According to PBEsol, the neutral cadmium vacancy (V<sub>Cd</sub>) (site 1 of 2) in tetragonal MgCd<sub>3</sub>Te<sub>4</sub> (I-42m) (supercell size: 40 atoms, reference: pure elements) (remark: doubtful) has an E<sub>form</sub> of 2.7 eV.